Calculations on FeHfO3 (Cmcm) with r2SCAN yield a largest atom-resolved magnetic moment of 3.33 μ_B, a saturation magnetisation μ_0M_s of 0.00 T and an energy gain of the FM state over the most stable alternative spin configuration of -33 meV per magnetic atom.
With r2SCAN, we obtain for Y6CoBi2 (P-62m) a largest atom-resolved magnetic moment of 1.34 μ_B, a saturation magnetisation μ_0M_s of 0.16 T and a spin polarization ratio at the Fermi energy (absolute value) of 35 %.
Calculations on CaNi2O4 (Imma) with r2SCAN+U (remark: the magnetic order is undecided) yield a largest atom-resolved magnetic moment of 1.66 μ_B, a saturation magnetisation μ_0M_s of 0.30 T and an energy gain of the FM state over the most stable alternative spin configuration of 0.0 meV per magnetic atom.
Calculations on K3Fe3Cl13 (P2) with r2SCAN+rVV10 (remark: the magnetic order is undecided) yield a largest atom-resolved magnetic moment of 3.81 μ_B, a saturation magnetisation μ_0M_s of 0.09 T and an energy gain of the FM state over the most stable alternative spin configuration of -3 meV per magnetic atom.
Calculations on CaMn2O5 (Cmcm) with r2SCAN+U yield a largest atom-resolved magnetic moment of 2.61 μ_B, a saturation magnetisation μ_0M_s of 0.83 T and an energy gain of the FM state over the most stable alternative spin configuration of 1 meV per magnetic atom.
Calculations on Cr(SO4)(OH) (C2/c) with r2SCAN yield a largest atom-resolved magnetic moment of 2.39 μ_B, a saturation magnetisation μ_0M_s of 0.00 T and an energy gain of the FM state over the most stable alternative spin configuration of -19 meV per magnetic atom.
With r2SCAN+U, we obtain for MnFe2GeO6 (R-3) a largest atom-resolved magnetic moment of 4.17 μ_B, a saturation magnetisation μ_0M_s of 0.00 T and an energy gain of the FM state over the most stable alternative spin configuration of -208 meV per magnetic atom.
Calculations on TiVO4 (Cm) with r2SCAN+rVV10 yield a largest atom-resolved magnetic moment of 0.73 μ_B, a saturation magnetisation μ_0M_s of 0.17 T and an energy gain of the FM state over the most stable alternative spin configuration of 11 meV per magnetic atom.